Simulation summary

Calculations on an iridium-for-ruthenium substitution in filled skutterudite As$_{12}$LaRu$_4$ (1/8 substitution) with HSE yield an average DOS within approximately ±0.4 eV of the Fermi level of 0.247 states/eV per atom.

Calculations on tetragonal Cu$_5$Rh$_4$ (I4/mmm, No. 139) with HSE yield an average DOS within approximately ±0.4 eV of the Fermi level of 0.676 states/eV per atom.

With GGA-PBEsol, we obtain for monoclinic Cu$_2$FePd$_8$ (C2/m, No. 12) an average DOS within approximately ±0.4 eV of the Fermi level of 1.002 states/eV per atom, a near-E$_F$ spin polarization of -17.29 % and a maximum local spin moment of 3.348 μB.

With DFT-LDA, we obtain for an iron-for-silver substitution (3-fold site) in trigonal Ag$_5$O$_6$Pb$_2$ (P-31m, No. 162) (1/10 substitution) an average DOS within approximately ±0.4 eV of the Fermi level of 0.148 states/eV per atom, a near-E$_F$ spin polarization of -33.80 %, a net spin magnetization integrated over the cell of 4.081 μB and a maximum local spin moment of 3.550 μB.